With DFT-PBEsol, we obtain for La2AsSe (P4/mmm) a bulk modulus K of 76 GPa. With MACE-MPA-0 (machine-learned potential), we obtain for MgCdSc₃Ag (#139) a bulk modulus K of 59 GPa. With PET-OMAD-S (machine-learned potential), we obtain for CsCuCdSe2 (Cmme) a bulk modulus K of 20 GPa. With DFT-HSE06, we obtain for BaRh₆Si₄ (#187) a bulk modulus K of 194 GPa. Calculations on YScPt₂ (#225) with DFT-PBEsol yield a bulk modulus K of 134 GPa. Calculations on CsK2OCl (P4/mbm) with MACE-MPA-0+D3(BJ) (machine-learned potential) yield a bulk modulus K of 24 GPa. Calculations on TaNbMnRu₃ (#139) with MACE-MPA-0 (machine-learned potential) yield a bulk modulus K of 212 GPa. With SevenNet-0 (machine-learned potential), we obtain for Lu3NbO7 (Cmcm) a bulk modulus K of 146 GPa.